- low-density amorphous structure of InGaZnO4 at 4.75 grams per cubic centimetre, O atom (neighbours Zn at 1.99 Å (which has 4 O), In at 2.03 Å (5 O), In at 2.08 Å (5 O)), defect-free, melt-quenched sample 7, broadened by 1 eV, energy scale aligned to the experimental peak of ZnO: r2SCAN with half a core hole (remark: not checked against measurements; a learned potential made the glass) peak cross-section of the O K-edge absorption (1st of 3 peaks) 0.91 Mb, peak cross-section of the O K-edge absorption (2nd of 3 peaks) 0.99 Mb, peak cross-section of the O K-edge absorption (3rd of 3 peaks) 0.43 Mb